{"formula": "orthorhombic MoCr3", "sg": "Cmcm", "xc": "r2SCAN", "net transport spin polarization along the majority-spin direction [%]": 2, "minimum plasma energy ħω_p over all directions [eV]": 3.94, "maximum plasma frequency over all directions [eV]": 4.00, "ρ_0λ [10⁻¹⁶ Ω m²]": 19.4, "ρ × λ (best axis) [10⁻¹⁶ Ω m²]": 19.0, "worst-axis ρλ product [10⁻¹⁶ Ω m²]": 19.8}
{"formula": "tetragonal LiCuIn2Te4", "sg": "I-4", "xc": "strained cells' levels (r2SCAN, without spin-orbit coupling)", "deformation potential E_def of the valence band [eV]": 1.0}
{"formula": "Co7ZnN2", "sg": "Fm-3m", "xc": "r2SCAN", "V/N [Å3/atom]": 10.2}
{"formula": "monoclinic SrCu(TeO3)2", "sg": "C2/c", "xc": "Boltzmann equation in r2SCAN+U", "remark": "without scattering by spins", "ratio of the largest to the smallest principal lattice thermal conductivity at room temperature in r2SCAN with a Hubbard U correction": 1.94, "smallest eigenvalue of the κ_lat tensor (r2SCAN+U, T = 300 K) [W m-1 K-1]": 1.65, "Tr(κ_ph)/3 at room temperature from the phonon Boltzmann equation at the r2SCAN+U level [W m-1 K-1]": 2.39}
{"formula": "tetragonal LaRuSi", "sg": "P4/nmm", "xc": "r2SCAN", "minimum over directions of the phonon-limited resistivity ρ at room temperature (r2SCAN, with SOC correction if any) [μΩ cm]": 44.04}
{"formula": "monoclinic TlAgCdTe3", "sg": "Cm", "case": "temperature: 300", "xc": "HSE06", "BTE-calculated κ_latt in the direction of easiest heat flow at room temperature (DFT-HSE06) [W m-1 K-1]": 2.24, "isotopically pure mean κ_L at room temperature (HSE06, BTE) [W m-1 K-1]": 2.07, "fractional four-phonon scattering rate Γ_4/Γ_tot of heat-carrying phonons at room temperature from the HSE06 Boltzmann transport equation (BTE) [%]": 27.0, "phonon mean-free-path at a normalised accumulated thermal conductivity of 0.5 at room temperature (Peierls–Boltzmann equation, HSE06) [nm]": 96.6, "HSE06 lattice thermal conductivity in the a direction at room temperature from the phonon BTE [W m-1 K-1]": 2.01, "lattice contribution to the thermal conductivity along b at room temperature (Boltzmann transport, HSE06 hybrid functional) [W m-1 K-1]": 2.24}
{"formula": "tetragonal Ti4NbCo5", "sg": "P4/mmm", "xc": "r2SCAN", "formation energy from the elements [eV/atom]": -0.35}
{"formula": "TiAl2", "sg": "Cmmm", "xc": "r2SCAN", "formation energy from the elements [eV/atom]": -0.47}